First-principles data

* Ga7P2As5 (R3m): r²SCAN (remark: without LO-TO splitting) top zone-centre optical mode 374 cm⁻¹
* HfAuCu4 (F-43m), P = 4 GPa: HSE (remark: without LO-TO splitting) top zone-centre optical mode 342 cm⁻¹